First-principles data

With r²SCAN+rVV10, we obtain for (1-ethyl-1,4-cyclohexadiene)(ethylbenzene)ruthenium adsorbed on amorphous Si₃N₄ with surface densities of 4.3 NH₂ and 4.3 NH per nm² (in-plane cell area 1.16 nm²) (remark: crowded by its periodic images; one patch of a glass that a learned potential made; the slab has a lower form) a shortest distance from the molecule's H to the surface's Si of 2.91 Å and a net Bader charge of the adsorbed molecule of -0.02 e.

With r2SCAN, we obtain for SrPtIn₂ intermetallic (space group Cmcm) (r2SCAN-relaxed structure, a < c < b) a product ρλ of resistivity and mean free path (constant mean free path, along a) of 19.1 ×10⁻¹⁶ Ω m², a product ρλ of resistivity and mean free path (constant mean free path, along b) of 26.8 ×10⁻¹⁶ Ω m², a product ρλ of resistivity and mean free path (constant mean free path, along c) of 14.2 ×10⁻¹⁶ Ω m² and a product ρλ of resistivity and mean free path (constant mean free path, from the conductivity's mean over directions) of 18.7 ×10⁻¹⁶ Ω m².

With r²SCAN+rVV10, we obtain for a single Ir adatom at a B step (with a triangular microfacet), with Ti in every second site of its edge, of Ir(111) (remark: this method missed its lab check on barriers; the adatom is metastable, as it's lower once it enters or rearranges the surface; the program warned about an electronic state; the added element's arrangement is assumed) a barrier for descending the step by exchange, from its upper edge of 0.097 eV and a Ehrlich-Schwoebel barrier by exchange (descent saddle less terrace saddle) of -0.767 eV.

Calculations on the initial uptake of tetraisopropoxohafnium with no inhibitor on bare Cu(111) versus amorphous Ta2O5 with 4.7 OH per nm² (precursor at 10 Pa) with transition-state theory on rev-vdW-DF2//r²SCAN+rVV10 (no better than guessing on published processes) (remark: this method missed its lab check on sticking probabilities; first steps on ideal surfaces, not a film's selectivity; one patch of a glass that a learned potential made; the limits are for a further step that takes 1 s or no time; the slab has a lower form; this approach missed its lab check on selectivity; uptake on Cu(111) may be too high; uptake on Ta2O5 may be too high) yield a lower limit of log10 of the uptake rate on Cu(111) over that on Ta2O5 (150 °C) of -2.8, a lower limit of log10 of the uptake rate on Cu(111) over that on Ta2O5 (250 °C) of -3.8, a lower limit of log10 of the uptake rate on Cu(111) over that on Ta2O5 (350 °C) of -4.4, a upper limit of log10 of the uptake rate on Cu(111) over that on Ta2O5 (150 °C) of 0.0, a upper limit of log10 of the uptake rate on Cu(111) over that on Ta2O5 (250 °C) of -0.7 and a upper limit of log10 of the uptake rate on Cu(111) over that on Ta2O5 (350 °C) of -1.7.

With LAK with a full core hole on r²SCAN geometries, we obtain for an O atom (neighbours Ga at 1.81 Å (which has 4 O), Zn at 1.86 Å (4 O), Zn at 2.03 Å (5 O)) in amorphous In-Ga-Zn oxide (In:Ga:Zn = 1:1:4) (defect-free, quenched sample 1, 1 eV broadening, energy scale calibrated to ZnO's measured peak) (remark: not checked against measurements; a learned potential made the glass) a peak cross-section of the O K-edge absorption (1st of 3 peaks) of 1.15 Mb, a peak cross-section of the O K-edge absorption (2nd of 3 peaks) of 0.70 Mb and a peak cross-section of the O K-edge absorption (3rd of 3 peaks) of 0.44 Mb.

With r2SCAN, we obtain for an In atom (bonded to 6 O; 3.94 Å from the defect) at an O vacancy holding one H (charge +1; as H on metal; the missing O was bonded to 1 In, 2 Ga and 1 Zn; nearest metals Zn at 2.0 Å, Ga at 2.2 Å, In at 2.3 Å, Zn at 3.3 Å and Ga at 3.4 Å) in am-InGaZnO₄ (remark: such values missed their lab check, which had only other elements; a learned potential made the glass; includes a lasting rearrangement of the glass) a quadrupole coupling C_Q of ¹¹⁵In of -187 MHz and a field-gradient asymmetry η of 0.43.

With PBE0-D3(BJ) on r²SCAN+rVV10 geometries, we obtain for one H2O molecule in non-crystalline SiOₓ of composition x = 1.75 (Si₄₀O₇₀ cell) (lowest-energy interstitial site of one cell, centre 2.82 Å from the nearest pristine host atom, shortest contact with the host H···O 2.11 Å) (remark: not checked against measurements; the glass is a bond-switching model) a solution energy (from the free gas, negative if bound) of -0.53 eV.

Calculations on Ca substituting for Ga at an intrinsic stacking fault (ISF) on (111) in gallium nitride GaN (space group F-43m) (charge state -1) with r2SCAN yield a Bader charge of Ca (on the site nearest the fault plane) of 1.44 e, a distance from Ca to its nearest atom (on the site nearest the fault plane) of 2.215 Å, a Bader charge of Ca (far from the fault) of 1.43 e and a distance from Ca to its nearest atom (far from the fault) of 2.21 Å.

With HSE06 on r²SCAN geometries, we obtain for a Zn atom (bonded to 4 O; 3.51 Å from the defect) at an O vacancy holding one H (charge +1; as H on metal; the missing O was bonded to 1 In and 3 Zn; nearest metals Zn at 1.9 Å, In at 2.1 Å, Zn at 2.3 Å, Zn at 2.8 Å and Zn at 3.2 Å) in amorphous In-Zn-O with In:Zn = 1:3 (remark: such values missed their lab check; a learned potential made the glass) a quadrupole coupling C_Q of ⁶⁷Zn of 18.1 MHz.

With PBEsol at r²SCAN's lattice, we obtain for a nearest-neighbor Cᵢ–Cᵢ pair in 4H-SiC (4H polytype, charge 0, Cs symmetry, local vibrational mode: the 2nd highest of 7, shared by the defect's C and C) a harmonic wavenumber of 1335 cm-1.

Calculations on one impact of a neutral 25 eV Ar atom on bare Si(100), with buckled dimers (p(2×2)) (incident along the normal, aimed at a point 0.1 Å from the middle of the widest gap between the top atoms, on a line that passes 2.00 Å from Si 1.4 Å below the top and 0.10 Å from Si 2.7 Å below the top, slab at 0 K, depths below the host's highest atom, negative above it) with r²SCAN molecular dynamics (remark: the slab is thin for this impact; one trajectory, not a mean) yield a depth of the projectile (at 1.2 fs) of -2.17 Å, a depth of the projectile (at 7.1 fs) of -1.52 Å, a depth of the projectile (at 13 fs) of -0.87 Å, a depth of the projectile (at 19 fs) of -0.22 Å, a depth of the projectile (at 25.3 fs) of 0.42 Å and a depth of the projectile (at 32.4 fs) of 1.06 Å.

With ωB97M-V/C-PCM//B3LYP-D4, we obtain for the reaction in which aqueous F⁻ cleaves the Si-Cl bond of SiCl₃-Cl (extra explicit waters: 3, etchant: 1 M, mechanism: associative) (remark: this method missed its lab check; in ωB97M-V/SMD it lies below a neighboring minimum, so is no barrier from that side) a Gibbs energy of the first transition state relative to the separated reactants (Si-F forms, 25 °C) of 42.8 kJ/mol.